Task: estimate the PBEsol result for Li2PbPSb [P4mm].
Answer: V/N 22.8 Å³/atom

Task: estimate the r2SCAN result for niobium phosphide [P63/mmc] (starting from the NiAs-type structure) (remark: doubtful: it includes the strain energy of another functional's geometry).
Answer: total energy with respect to the Pnma structure -73.46 meV per atom

Q: What does LDA give for InAl3PAs3 [Pm] (ε_[001] = -2.4%, uniaxial)?
A: The m_e* is 0.27 m_0.

Task: estimate the PET-OMAD-S (machine-learned potential) result for SnAl2 [Immm] (under an applied pressure of 2 GPa).
Answer: V/N 19.3 Å³/atom

Task: estimate the HSE06@PBE result for an ultrathin sheet of SnGeS2Se2.
Answer: conduction band minimum below the vacuum level 5.42 eV

Task: estimate the PBEsol result for AuPd2Sn [Ama2].
Answer: near-Fermi-level density of states (DOS, window half-width ≈ 0.2 eV) 0.479 states/eV per atom

Q: What does PBE give for Mn2CoNiSb2 [R3m] (-0.8% biaxial strain in the (11-20) plane) (remark: doubtful: the average over energy may be far from the value at the Fermi level itself, and can even change the other way)?
A: The near-Fermi-level density of states (DOS, window half-width ≈ 0.2 eV) is 0.398 states/eV per atom and the spin polarisation near the Fermi level is 86.49 %.

Q: What does vdW-DF-C09 give for Na2H6SeSO10 [P1]?
A: The m_e* is 0.89 m_0.

Task: estimate the r2SCAN result for TiPt2CoSi4 [Pm] (ε_[010] = +0.75%, uniaxial).
Answer: near-Fermi-level density of states (DOS, window half-width ≈ 0.2 eV) 0.286 states/eV per atom

Q: What does GW (G₀W₀@PBE) give for zinc-blende GaN [F-43m]?
A: The calculated energy gap is 2.34 eV.
As measured, GaN (F-43m) has a band gap of 3.3 eV (zincblende, 0 K).

Q: What does SevenNet-0 (machine-learned potential) give for RuAl5Cu [P-6m2]?
A: The formation energy from the elements is -0.20 eV atom⁻¹.

Task: estimate the PBEsol result for In3Ga2AlP6 [C222] (remark: doubtful).
Answer: static dielectric constant ε_0 13.1

Q: What does r2SCAN+D3(BJ) give for WMoS2Se2 [P-6m2] ((0001) biaxial strain, ε = -1%) (remark: without LO-TO splitting)?
A: The top zone-centre optical mode is 468 cm^-1.

Task: estimate the SevenNet-l3i5 (machine-learned potential) result for ZrHfCN [P4/mmm].
Answer: V/N 12.4 Å³/atom

Q: What does PBE give for an ultrathin sheet of W2MoS6 (both in-plane lattice constants changed by -0.5%)?
A: The calculated direct gap E_g,dir is 1.820 eV.

Q: What does PBE give for Ti2Sn3O10 [P-421m]?
A: The m_e* is 0.38 m_0.

Q: What does PBE give for LaOH [Fddd] (under an applied pressure of 12 GPa)?
A: The V/N is 15.6 Å³/atom.

Q: What does PET-OMat-S (machine-learned potential) give for MoRu2Ir2Al4 [P3m1]?
A: The elastic stiffness constant C44 is 27.73 GPa, the ν_VRH is 0.416, the isotropic aggregate V_P is 4.791 km s⁻¹, the v_t (polycrystal) is 1.816 km s⁻¹ and the Debye characteristic temperature from elastic data is 238.0 K.

Q: What does PBEsol give for Sc3AlN4 [R-3m]?
A: The lowest zone-center optical phonon frequency (negative if imaginary) is 151.6 cm^-1.

Task: estimate the PBE result for Sn3Ge3N8 [P-6] ((0001) biaxial strain, ε = +2%) (remark: doubtful: the gap is so narrow that the bands may be inverted).
Answer: harmonic mean of the directional hole effective masses 1.120 m_0

Q: What does B3PW91 give for HgCdS2 [P63mc] ([0001]–[11-20] shear strain: +0.75%)?
A: The calculated direct gap E_g,dir is 1.345 eV.

Q: What does PBEsol give for WPt [Cmmm] (on the lattice of WAl)?
A: The near-Fermi-level density of states (DOS, window half-width ≈ 0.2 eV) is 0.717 states/eV per atom and the ⟨v_F⟩ is 5.052 10⁵ m/s.

Q: What does PBE give for Cd2SeTe [R3m] ((0001) biaxial strain, ε = +1.5%)?
A: The lattice parameter a is 4.604 Å, the c-axis lattice parameter is 43.86 Å, the calculated density is 5.338 g/cc, the nearest-neighbor distance averaged over all atoms is 2.756 Å, the shortest bond length from Cd to its first coordination sphere is 2.685 Å and the maximum distance from Cd to its first-shell neighbors is 2.866 Å.

Q: What does PBE give for Au2InSnSb2 [R3m] (+0.75% uniaxial strain along [0001])?
A: The lattice parameter a is 4.893 Å, the c-axis lattice parameter is 22.83 Å, the calculated density is 9.169 g/cc, the nearest-neighbor distance averaged over all atoms is 2.897 Å, the shortest bond length from Sn to its first coordination sphere is 2.871 Å and the maximum distance from Sn to its first-shell neighbors is 3.434 Å.